DFT results

| Formula | Symmetry | Method | Result |
|---|---|---|---|
| Mg5HgBr12 | C2/m | r2SCAN+rVV10 | Hg 5d PDOS per atom integrated over occupied states 10; centre of gravity of the occupied Hg 5d states with respect to the top of the valence band -5.46 eV; Br 4p PDOS per atom integrated over occupied states 5.7; centre of gravity of the occupied Br 4p states with respect to the top of the valence band -1.68 eV |
| Sr2InSi | Amm2 | r2SCAN meta-GGA | atomic volume 32.1 Å³/atom |
| C18H20N8NiO2 | P-1 | r2SCAN+rVV10 | Ni 3d PDOS per atom integrated over occupied states 8.6; centre of gravity of the occupied Ni 3d states with respect to the top of the valence band -1.42 eV; C 2p PDOS per atom integrated over occupied states 2.6; centre of gravity of the occupied C 2p states with respect to the top of the valence band -5.43 eV; O 2p PDOS per atom integrated over occupied states 4.7; centre of gravity of the occupied O 2p states with respect to the top of the valence band -4.28 eV |
| Sc3Ir4Al8 | Fm-3m | r2SCAN meta-GGA | principal component of the electric field gradient at the scandium site 2.19 ×10²¹ V/m²; asymmetry parameter of the electric field gradient at Sc 0.00; magnitude of e²qQ/h at the Sc site 11.7 MHz; highest ν_NQR(Sc) 2.50 MHz |
| Ba3Ag4Zn2 | C2/m | r2SCAN meta-GGA | principal component of the electric field gradient at the zinc site 5.71 ×10²¹ V/m²; asymmetry parameter of the electric field gradient at Zn 0.06; magnitude of e²qQ/h at the Zn site 16.8 MHz; highest ν_NQR(Zn) 5.05 MHz |
| C8H16Au2N8Ni | C2/m | r2SCAN+rVV10 | conduction-band effective mass 0.47 m_e |
| In4SbSe3 | I4/mmm | r2SCAN+rVV10 | ε1 at 633 nm 4.0; imaginary part of the dielectric function at 633 nm 10 |
| ordered Ta2.5Nb2.5W | C2/m | r2SCAN meta-GGA | Ta 5d PDOS per atom integrated over occupied states 3.9; Ta 5d-band center vs. EF (occupied states) -1.81 eV; Nb 4d PDOS per atom integrated over occupied states 4.3; Nb 4d-band center vs. EF (occupied states) -1.78 eV; W 5d PDOS per atom integrated over occupied states 5.0; W 5d-band center vs. EF (occupied states) -1.90 eV |